First-principles data

Within r2SCAN meta-GGA, AsPdY (P6<sub>3</sub>/mmc, no. 194) is found to have a CIE L* of 75, a CIE 1976 a* coordinate of -2, a b* value of 7 and a CIE 1976 a,b chroma of 7.
Within r2SCAN meta-GGA, NO<sub>2</sub>SiY (Cmcm, no. 63) is found to have a band-gap shift per unit pressure of 15.5 meV/GPa, a theoretical V(dE_g/dV) of -2.02 eV, a theoretical direct-gap volume deformation potential a<sub>V</sub> of -2.02 eV and a bulk modulus under hydrostatic loading of 131 GPa.
Within r2SCAN meta-GGA, Pd<sub>3</sub>Pt<sub>2</sub> (I4/mmm, no. 139) is found to have a first-neighbor distance r(Pd–Pd) of 2.77 angstrom and a first-neighbor distance r(Pt–Pt) of 2.77 angstrom.
AuNpO<sub>5</sub> (C2/m, no. 12) was studied in HSE06 hybrid DFT, where its theoretical E<sub>gap</sub> equals 1.6 eV.
bismuth selenoiodide (BiSeI) (P2<sub>1</sub>/m, no. 11) was studied in r2SCAN+rVV10, where its hole effective mass along a direction 13° from [101] equals 1.1 mₑ, its b-axis hole effective mass equals 1.8 mₑ and its hole effective mass along a direction 19° from [10−1] equals 2.2 mₑ.
Within r2SCAN+rVV10, C12H36AgBiI12N4 (P-1) is found to have an elastic constant C<sub>45</sub> of 0.0 GPa, an elastic constant C<sub>46</sub> of 0.3 GPa and an elastic constant C<sub>56</sub> of -0.4 GPa.
CaRh<sub>2</sub>Sn<sub>2</sub> (P4/nmm, no. 129) was studied in HSE06 hybrid DFT, where its theoretical E<sub>gap</sub> equals 0.0 eV.
Sc3Pd4Sn4 (Immm) was studied in r2SCAN meta-GGA, where its reflectance at 450 nm equals 48 %, its reflectance at 550 nm equals 52 %, its reflectance at 633 nm equals 52 % and its reflectance at 650 nm equals 51 %.